DFT results

We ran r2SCAN ΔSCF on r2SCAN+rVV10 geometries on an N atom (in C7H12HfNO; bonded to 2 C and Hf; accepting an H bond from O) of the adsorbed product of the step O-Hf(C5H5)(NMe2)2* + H2O → O-Hf(C5H5)(NMe2)(OH)* + HNMe2 (earlier: HfCp(NMe2)3 binds at O-H and loses NMe2 as HNMe2) on hydroxylated (001) face of monoclinic-phase ZrO₂ bearing 7.5 bridging OH groups per square nanometer (areal coverage of 0.93 per square nanometer) (remark: not checked against measurements; the product may have lower forms) and found that its core-level N 1s binding-energy shift (relative to N bonded to 2 C and Hf in gaseous HfCp(NMe2)3, a mean over 3 such atoms) is -0.55 eV, its initial-state part of the N 1s shift (relative to N bonded to 2 C and Hf in gaseous HfCp(NMe2)3, a mean over 3 such atoms) is 0.37 eV and its final-state (screening) part of the N 1s shift (relative to N bonded to 2 C and Hf in gaseous HfCp(NMe2)3, a mean over 3 such atoms) is -0.92 eV.

We ran rev-vdW-DF2 on an ordered monolayer of the phosphonic acid C8H19O3P (R-PO(OH)2 → RPO3H* + ½ H2, R = octyl) on Re(0001) (clean surface) (molecular coverage 5.08 nm⁻², 1 per periodic cell) (remark: not checked against measurements) and found that its reaction energy per molecule (from the uncoated surface and the gas, negative if favourable) is -2.90 eV, its reaction energy per area (from the uncoated surface and the gas, negative if favourable) is -14.7 eV/nm² and its work function of the uncoated surface is 5.29 eV.

When the reaction TiCpCl3* → Ti(cyclo[CCHCHCHCH])Cl3* + H* on Si-terminated C54-TiSi2(111) precovered with 8.8 Si per nm² (1.36 nm² cell) is calculated with harmonic transition-state theory on r2SCAN+rVV10//rev-vdW-DF2 (remark: the same calculation in rev-vdW-DF2 missed its lab check on clean surfaces' barriers; the barrier may be far too high, as the top wasn't joined to the reactant; no saddle, as the path falls straight to the products; may be too fast, as any rise to the separated fragments isn't counted), the log10 of the forward rate constant in s⁻¹ (200 °C) is 2.9, the log10 of the forward rate constant in s⁻¹ (300 °C) is 4.5, the log10 of the forward rate constant in s⁻¹ (400 °C) is 5.7 and the log10 of the reaction probability per collision from the gas (300 °C) is -7.9.

When Ru (Fm-3m) (under uniaxial compression along [100], all other stress components relaxed) is calculated with RPBE (remark: not checked against measurements; in r2SCAN an instability sets in before the peak), the ideal compressive strength (first peak of the true stress) is 44.4 GPa and the engineering compressive strain at the peak stress is 14.5 %.